Calculated properties

* BaSr2Y2Cu2PtO10 (No. 8): r2SCAN+U+rVV10 atomic volume 13.6 Å³/atom